First-principles data

| Compound | Symmetry | Case | Functional | Remark | Result |
|---|---|---|---|---|---|
| KNa2O(OH) | I4mm | O(i), under the most favorable growth conditions for the defect | r2SCAN with HSE06 band edges | further charges may be stable | energy of formation for net charge 0 with the electron chemical potential at the VBM 0.90 eV; energy of formation for net charge -2 with the electron chemical potential at the VBM 6.20 eV |
| BaSr2GaO4F | I4/mcm | V(Ga), under the most favorable growth conditions for the defect | r2SCAN with HSE06 band edges | - | E_form (EF at midgap) 1.43 eV |
| CrVO4-type indium phosphate | - | neutral V(In), In-rich conditions | r²SCAN | - | formation energy E_f 10.00 eV |
| M-type GdTaO4 | C2/c | (010) surface, ending in 2 O over Gd | r²SCAN | - | specific surface energy 0.79 J m-2 |